1. orthorhombic CuGdRbS3 (Cmcm): r2SCAN+rVV10 calculated band-gap energy 0.00 eV
2. CaRhAs (I4/mmm): r²SCAN d_NN(Rh–As) 2.58 angstrom, d_NN(Ca–Rh) 2.98 angstrom
3. ErPt3 (Pm-3m): r²SCAN incompressibility 196 GPa
4. hexagonal AgLaO2 (P63/mmc): r²SCAN mean Bader atomic volume of silver 27.8 Å³, mean Bader atomic volume of lanthanum 19.5 Å³, mean Bader atomic volume of oxygen 15.2 Å³
5. CsGeSbBr6 (P312): r2SCAN+SOC energy separation of the spin-split valence bands 43 meV, conduction-band spin splitting 9 meV, conduction band spin splitting parameter α_c 0.21 eV Å
6. Cs2Rb3NaCl6 (C2/m): r2SCAN+rVV10 Cs 5p orbital occupancy per atom 6.0, mean energy of the filled cesium 5p states measured from the valence band edge -5.77 eV, Rb 4p orbital occupancy per atom 6.0, mean energy of the filled rubidium 4p states measured from the valence band edge -8.37 eV, Cl 3p orbital occupancy per atom 5.8, mean energy of the filled chlorine 3p states measured from the valence band edge -0.40 eV
7. Sr2Pt3Au4 (Fmmm): r²SCAN unscreened Drude plasma energy 3.88 eV, minimum unscreened plasma energy over polarizations 3.75 eV, negative of the ratio of the real to the imaginary part of the permittivity at 633 nm 0.10, opaque-surface solar absorptance α_sol 43 %, VLT (10 nm film) 24 %, energy width ΔE of the hyperbolic window 0.00 eV
8. tetragonal CeNSb (P4/nmm): r²SCAN R at λ = 450 nm 44 %, R at λ = 550 nm 54 %, R at λ = 633 nm 50 %, R at λ = 650 nm 49 %
9. orthorhombic CuPbS3Y (Pnma): r²SCAN valence-band separation E_v1 − E_v2 0.00 eV
10. orthorhombic LiO8Sb2W (Cmmm): r2SCAN+U shifted to the HSE06 gap calculated absorption threshold measured from the band-gap energy 2.10 eV, direct optical absorption onset E_onset at 10 μm⁻¹ 3.89 eV, absorption coefficient at 589 nm from direct transitions 0.13 per μm, η_max of an ideal 0.5 μm thick solar cell (direct transitions only) 0.9 %
11. cubic Cu3O12SrZr4 (Im-3): r²SCAN ΔE_hull 69 meV per atom, cohesive energy 6.26 eV/atom, density ρ 5.84 g/cm³
12. monoclinic Na3Au(S2O3)2·2H2O (P21/c): r²SCAN m*_DOS (electrons) 6.3 m₀, 300 K effective density of conduction-band states N_C 4e+20 cm^-3, energy distance from the lowest conduction band to the next 0.00 eV, density of states effective mass of holes 17 m₀, N_v at 300 K 1.8e+21 cm^-3, valence-band separation E_v1 − E_v2 0.00 eV
13. monoclinic As3BaZnZr (P21/m): r2SCAN+rVV10 average volume per atom 25.1 Å³/atom
14. trigonal BiClPo (P3m1): r2SCAN+rVV10 electron effective mass 0.14 m₀
15. monoclinic AgC12N2H8Cl (C2): r2SCAN+rVV10 E_f -0.03 eV/atom
16. NaPaSe2S (Cmcm): r2SCAN+rVV10 mean Bader atomic volume of sodium 10.0 Å³, mean Bader atomic volume of protactinium 19.6 Å³, mean Bader atomic volume of selenium 35.1 Å³, mean Bader atomic volume of sulfur 30.8 Å³
17. Rb4Ac3PuO8 (R-3m): r²SCAN saturation magnetization 0.18 T
18. DyWB4 (Pbam): r2SCAN shifted to the HSE06 gap (remark: 4f levels left out) calculated absorption threshold measured from the band-gap energy 0.19 eV, direct optical absorption onset E_onset at 10 μm⁻¹ 0.95 eV, absorption coefficient at 589 nm from direct transitions 55 per μm, η_max of an ideal 0.5 μm thick solar cell (direct transitions only) 8.4 %
19. orthorhombic Cu5HfPt6 (Cmmm): r²SCAN Hf 5d orbital occupancy per atom 3.0, band center ε_5d − E_F of occupied Hf states -3.79 eV, Pt 5d orbital occupancy per atom 9.1, band center ε_5d − E_F of occupied Pt states -3.34 eV, Cu 3d orbital occupancy per atom 9.7, band center ε_3d − E_F of occupied Cu states -2.47 eV
20. cubic AgAu4Ba (F-43m): r²SCAN R at λ = 450 nm 50 %, R at λ = 550 nm 47 %, R at λ = 633 nm 64 %, R at λ = 650 nm 66 %
21. cubic Cr4InNiS8 (F-43m): r²SCAN maximum sphere-projected spin moment 2.73 Bohr magnetons
22. monoclinic Ag3AlY (P21/m): r²SCAN 4d-projected local density of states at the Fermi level per eV per yttrium atom 0.79, 4d-projected local density of states at the Fermi level per eV per silver atom 0.049, 3p-projected local density of states at the Fermi level per eV per aluminum atom 0.44
23. cubic FeIrScZr (F-43m): r²SCAN density of states at the Fermi level 0.36 per eV per atom
24. rhombohedral Ba2In5Mg12 (R-3m): r²SCAN worst-axis resistivity scaling figure of merit ρ_0 × λ 32.9 ×10⁻¹⁶ Ω m²
25. hexagonal Ag2GaSc (P63/mmc): r²SCAN mean Bader atomic volume of scandium 12.1 Å³, mean Bader atomic volume of silver 21.7 Å³, mean Bader atomic volume of gallium 18.6 Å³
26. cubic Ba4F19Zn6 (I23): r²SCAN volume-normalised absorption cross-section of a small spherical particle in water over 400–700 nm 1.1 μm²/μm³, volume-normalised absorption cross-section of a small spherical particle in water over 700–1350 nm 6.5 μm²/μm³
27. orthorhombic MnNpS5Sn2 (Cmc21): r2SCAN+rVV10 average volume per atom 24.5 Å³/atom
28. ScCrPd6 (P4/mmm): r²SCAN Sc 3d orbital occupancy per atom 1.7, band center ε_3d − E_F of occupied Sc states -2.76 eV, Cr 3d orbital occupancy per atom 4.8, band center ε_3d − E_F of occupied Cr states -1.74 eV, Pd 4d orbital occupancy per atom 9.3, band center ε_4d − E_F of occupied Pd states -2.79 eV
29. Mg2InN (Cmcm): r²SCAN interband contribution to ε_2 at 0.5 eV 1.7, interband contribution to ε_2 at 0.75 eV 7.0, interband contribution to ε_2 at 1 eV 42, interband contribution to ε_2 at 1.25 eV 19, interband contribution to ε_2 at 1.5 eV 11, interband contribution to ε_2 at 2 eV 14
30. Ca2YPt7P3 (I-4m2): r²SCAN principal component of the electric field gradient at the calcium site 0.42 ×10²¹ V/m², EFG asymmetry parameter η at the Ca site 0.57, Ca NQCC (absolute value) 0.417 MHz, maximum calcium nuclear quadrupole resonance (NQR) frequency 0.086 MHz, principal component of the electric field gradient at the yttrium site 0.30 ×10²¹ V/m², EFG asymmetry parameter η at the Y site 0.00
31. triclinic CuGe4Ho2O12 (P-1): r2SCAN+U net moment of the non-4f electrons 1 μB per formula unit, magnetization excluding 4f moments 0.047 T
32. NaMgTeI (P3m1): HSE06 calculated band-gap energy 3.49 eV